First-principles data

Calculations on the Pd5Au(010) surface (space group C2/m, no. 12) (8.3 Å slab) with DFT-HSE06 yield a calculated energy band gap of 0.00 eV. With DFT-r2SCAN, we obtain for a neutral Zr vacancy in ScZrTiAl (space group P4/nmm) (32-atom cell) a mean outward NN displacement Δr around the defect of -0.002 Å and a maximum host-atom displacement of 0.036 Å. Calculations on a neutral Cd vacancy (site 1 of 2) in CdAt2 (space group R-3m, no. 166) (24-site supercell) with rVV10 (remark: doubtful) yield a total magnetic moment per cell of 0.273 Bohr magnetons and a maximum spin magnetic moment on a single atom of 0.031 Bohr magnetons. Calculations on Pb4MgSe4S (space group I4, no. 79) with PET-MAD-S 1.6 (machine-learned potential) yield a formation enthalpy of -0.83 eV/atom. Calculations on Ce2GeBr2 (space group P-3m1, no. 164) with r2SCAN+D3(BJ) (remark: doubtful: the cell isn't fully relaxed) yield an average volume per atom of 31.4 Å³ per atom. With r2SCAN+SOC, we obtain for Y4AuGaO (space group P21/m, no. 11) a N(E) within ~0.4 eV of E_F of 0.350 states/eV per atom. Calculations on KCd2F5 (space group Immm) with DFT-PBEsol yield a calculated energy band gap of 3.33 eV. Calculations on KRhTe2 (space group P-3m1, no. 164) with DFT-HSE06 yield a calculated minimum direct band gap of 1.495 eV and an orientationally averaged effective hole mass (harmonic average) of 0.487 m₀. With DFT-r2SCAN, we obtain for a neutral Si vacancy in SnGeSi2O8 (space group P2/m) (48-atom cell, from the pure elements) a formation energy of 14.57 eV. Calculations on a Nb substitutional on Sr in strontium metasilicate (SrSiO3) (space group Pm-3m, no. 221) (1 of 7 replaced) with DFT-PBEsol (remark: doubtful: the moment doesn't fit the electron count, so bands are partly filled on this k-mesh) yield a total magnetic moment per cell of 2.594 Bohr magnetons and a maximum spin magnetic moment on a single atom of 1.753 Bohr magnetons. Calculations on the ZrNiGe(10-10) surface (space group P63mc, no. 186) (14.1 Å slab) with DFT-r2SCAN yield a N(E) within ~0.2 eV of E_F of 0.461 states/eV per atom. With AM05, we obtain for an Au substitutional on Ag in PtAg3 (space group Pm-3m, no. 221) (1 of 24 replaced) a N(E) within ~0.4 eV of E_F of 0.365 states/eV per atom. Calculations on Ni substituting for Fe (next to 8 Fe) in Fe5Al (space group C2/m) (1 in 20) with DFT-r2SCAN yield a N(E) within ~0.4 eV of E_F of 0.613 states/eV per atom, a spin polarisation in the vicinity of the Fermi level of -44.11 %, a total magnetic moment per cell of 49.9 Bohr magnetons and a maximum spin magnetic moment on a single atom of 2.839 Bohr magnetons. Calculations on the (001) surface plane of tin dioxide (SnO2) (space group Fd-3m, no. 227) (6.7 Å slab) with DFT-PBEsol yield an ionization energy of 6.38 eV. Experimentally, SnO2 (P42/mnm) has an ionisation energy of 8.6 eV. With DFT-r2SCAN, we obtain for the Ni3Si4(001) surface (space group C2/m, no. 12) (17.9 Å slab) a workfunction of 4.46 eV. With DFT-PBEsol, we obtain for TaAu2Cu (space group P4/mmm) a formation enthalpy of -0.08 eV/atom.